Computed values

Compound	System	Functional	Result
first transition state in the aqueous oxidation of the Si-H bond of SiH2(SiH3)-H (a cluster model of silicon) by H2O2 with NH3	3 further explicit waters, etchant at 1 mol/L, its parts already together, multistep oxidation; at this point: Si-O forms	ωB97M-V/SMD//B3LYP-D4	Si–H(leaving group) Wiberg bond index 0.92; net atomic charge of the silicon centre from intrinsic atomic orbitals 0.47 e; leaving-hydrogen IAO charge -0.17 e; Si-O Wiberg bond order (forming bond) 0.22
the intermediate in the aqueous cleavage of the Si-H bond of Si(SiH3)2F-H (a cluster model of silicon) by water (helped by NH3)	3 further explicit waters, etchant at 1 mol/L, associative path; at this point: adduct	ωB97M-V/SMD//B3LYP-D4	Si–H(leaving group) Wiberg bond index 0.90; net atomic charge of the silicon centre from intrinsic atomic orbitals 0.75 e; leaving-hydrogen IAO charge -0.17 e; Wiberg bond index (WBI) for the new Si-O bond 0.52
the second transition state in the aqueous cleavage of the Si-H bond of SiH2(CH3)-H (a cluster model of hydrogen-rich SiC or SiCO) by HF2⁻	3 further explicit waters, etchant at 1 mol/L, associative path; at this point: Si-H breaks and H transfer	ωB97M-V/SMD//B3LYP-D4	Si–H(leaving group) Wiberg bond index 0.40; net atomic charge of the silicon centre from intrinsic atomic orbitals 1.07 e; leaving-hydrogen IAO charge -0.28 e
second transition state in the aqueous cleavage of the Si-H bond of SiH(NH2)2-H (a cluster model of hydrogen-rich nitride or polysilazane) by F⁻	3 further explicit waters, etchant at 1 mol/L, associative path; at this point: Si-F forms	ωB97M-V/SMD//B3LYP-D4	Si–H(leaving group) Wiberg bond index 0.81; net atomic charge of the silicon centre from intrinsic atomic orbitals 1.29 e; leaving-hydrogen IAO charge -0.26 e; Si-F Wiberg bond order (forming bond) 0.16
the intermediate in the aqueous oxidation of the Si-H bond of Si(SiH3)(OH)2-H (a cluster model of silicon) by H2O2 with NH3	3 further explicit waters, etchant at 1 mol/L, its parts already together, multistep oxidation; at this point: adduct	ωB97M-V/SMD//B3LYP-D4	Si–H(leaving group) Wiberg bond index 0.82; net atomic charge of the silicon centre from intrinsic atomic orbitals 1.22 e; leaving-hydrogen IAO charge -0.22 e
the second transition state in the aqueous cleavage of the Si-H bond of SiH(SiH3)2-H (a cluster model of silicon) by HF	2 further explicit waters, etchant at 1 mol/L, associative path; at this point: Si-H breaks and H transfer	ωB97M-V/SMD//B3LYP-D4	Si–H(leaving group) Wiberg bond index 0.72; net atomic charge of the silicon centre from intrinsic atomic orbitals 0.49 e; leaving-hydrogen IAO charge -0.31 e
the first transition state in the aqueous cleavage of the Si-H bond of SiH(GeH3)2-H (a cluster model of SiGe) by OH⁻ with N(CH3)4⁺	3 further explicit waters, etchant at 1 mol/L, its parts already together, associative path; at this point: Si-O forms	ωB97M-V/SMD//B3LYP-D4	Si–H(leaving group) Wiberg bond index 0.94; net atomic charge of the silicon centre from intrinsic atomic orbitals 0.35 e; leaving-hydrogen IAO charge -0.14 e; Si-O Wiberg bond order (forming bond) 0.16
first transition state in the aqueous oxidation of the Si-H bond of Si(SiH3)2(OH)-H (a cluster model of silicon) by peracetic acid with HF	3 further explicit waters, etchant at 1 mol/L, its parts already together, multistep oxidation; at this point: Si-O forms and H transfer	ωB97M-V/SMD//B3LYP-D4	Si–H(leaving group) Wiberg bond index 0.91; net atomic charge of the silicon centre from intrinsic atomic orbitals 0.66 e; leaving-hydrogen IAO charge -0.15 e; Si-O Wiberg bond order (forming bond) 0.30
second transition state in the aqueous oxidation of the Si-H bond of SiH(SiH3)2-H (a cluster model of silicon) by H2O2	4 further explicit waters, etchant at 1 mol/L, multistep oxidation; at this point: H-O forms, Si-H breaks and O-O breaks	ωB97M-V/SMD//B3LYP-D4	Si–H(leaving group) Wiberg bond index 0.69; net atomic charge of the silicon centre from intrinsic atomic orbitals 0.49 e; leaving-hydrogen IAO charge -0.13 e
the intermediate in the aqueous oxidation of the Si-H bond of SiH2(OH)-H by H2O2	3 further explicit waters, etchant at 1 mol/L, multistep oxidation; at this point: adduct	ωB97M-V/SMD//B3LYP-D4	Si–H(leaving group) Wiberg bond index 0.88; net atomic charge of the silicon centre from intrinsic atomic orbitals 1.01 e; leaving-hydrogen IAO charge -0.24 e
the second transition state in the aqueous cleavage of the Si-H bond of Si(SiH3)F2-H (a cluster model of silicon) by F⁻ with NH4⁺	3 further explicit waters, etchant at 1 mol/L, its parts already together, associative path; at this point: Si-H breaks and 3 H transfers	ωB97M-V/SMD//B3LYP-D4	Si–H(leaving group) Wiberg bond index 0.46; net atomic charge of the silicon centre from intrinsic atomic orbitals 1.51 e; leaving-hydrogen IAO charge -0.30 e
intermediate in the aqueous cleavage of the Si-H bond of Si(SiH3)(OH)2-H (a cluster model of silicon) by F⁻ with NH4⁺	3 further explicit waters, etchant at 1 mol/L, its parts already together, associative path; at this point: adduct	ωB97M-V/SMD//B3LYP-D4	Si–H(leaving group) Wiberg bond index 0.85; net atomic charge of the silicon centre from intrinsic atomic orbitals 1.27 e; leaving-hydrogen IAO charge -0.23 e; Wiberg bond index (WBI) for the new Si-F bond 0.37
the transition state in the aqueous oxidation of the Si-H bond of SiH2(SiH3)-H (a cluster model of silicon) by peracetic acid with HF	3 further explicit waters, etchant at 1 mol/L, its parts already together, one-step oxidation; at this point: Si-O forms, H-O forms, Si-H breaks, O-O breaks and H transfer	ωB97M-V/SMD//B3LYP-D4	Si–H(leaving group) Wiberg bond index 0.67; net atomic charge of the silicon centre from intrinsic atomic orbitals 0.61 e; leaving-hydrogen IAO charge -0.12 e; Si-O Wiberg bond order (forming bond) 0.43